Calculated properties

When the point defect O_N (site 2 of 2) in N3 Nb1 Ta5 (space group No. 8) (1 in 9) is calculated with vdW-DF-cx (remark: doubtful: it includes the strain energy of another functional's geometry), the substitution energy is 0.04 eV.
When β-lithium sulfate(001) (7.9 Å film) is calculated with HSE06@PBE, the calculated smallest direct gap is 7.479 eV.
We ran DFT-LDA on Li1 Mg2(10-10) (space group No. 155) (4.7 Å film) (remark: doubtful) and found that its density of states within about 0.2 eV of the Fermi level is 0.387 states/eV per atom.
We ran DFT-LDA on Ge1 Hf2 O8 Sn1 (space group No. 71) and found that its mean distance from Sn to its 6 nearest neighbours is 2.059 Å.
We ran HSE06 hybrid DFT on Cd1 K2 O3 Zn1 (space group No. 4) (remark: doubtful: it includes the strain energy of another functional's geometry) and found that its energy of mixing from K2Cd2O3 and K2Zn2O3 in the P21/c structure is -2.006 meV/atom.
When an atomically thin sheet of 2H-WSSe (space group No. 186) (3 layers) is calculated with r²SCAN+D3(BJ), the mean distance to the nearest neighbour is 2.450 Å, the height between the outermost atoms is 16.01 Å and the mean spacing of the layers is 6.390 Å.
When the point defect Cl_C in C1 Hf2 N1 (space group No. 2) (1 in 8) is calculated with DFT (PBEsol), the density of states within about 0.4 eV of the Fermi level is 0.251 states/eV per atom.
We ran DFT (PBE) on C1 Si5(100) (space group No. 44) (7.1 Å film) (remark: doubtful: it includes the strain energy of another functional's geometry) and found that its surface energy is 1.29 J/m².
We ran DFT (PBEsol) on the (11-20) surface of SbBN2 (space group R3m) (4.3 Å film) (remark: doubtful: the cells may differ in a second way, such as a distortion that only some of them made, so their differences needn't come from the stated change) and found that its mean distance to the nearest neighbour is 1.630 Å, its distance between the film's outermost nuclei is 3.595 Å and its shortest distance between two atoms is 1.447 Å.
When AlIn3GaP3As2 (space group Pm) is calculated with DFT (PBE), the calculated band gap is 0.29 eV.
Measurements on SiO2 (amorphous) find an ionisation energy of 9.4 eV. When β-cristobalite silica(110) (space group No. 122) (7.1 Å film) is calculated with RPBE+D3, the ionization potential is 7.74 eV.
When Al2 C6 Ta7 Ti1 (space group No. 156) is calculated with DFT-LDA (remark: doubtful: it includes the strain energy of another functional's geometry), the energy of formation is -0.69 eV per atom.
Measurements on Mg (P63/mmc) find a mean surface energy of 0.79 J/m². When the (0001) surface of Mg (space group R-3m) (5.2 Å film) is calculated with EAM (force field), the surface energy is 0.35 J/m².
We ran MACE-MPA-0 (machine-learned potential) on ZrTiO4 (zirconium titanate) (space group No. 26) (remark: doubtful) and found that its volume is 19.5 Å³ per atom.
When Ge3 Si1 (space group No. 156) is calculated with HSE06 hybrid DFT, the calculated widest gap near the Fermi level is 0.832 eV and the calculated gap between filled and empty levels is 0.832 eV.
We ran DFT (PBE) on Ge2 N8 Si1 Sn1 Zn4 (space group No. 1) and found that its highest zone-centre vibration of the computed cell is 803.7 cm⁻¹, its energy of mixing from Zn2GeSiN4 and Zn2GeSnN4 in the Pc structure is -0.384 meV/atom and its hole mass (harmonic mean over directions) is 0.508 m_e.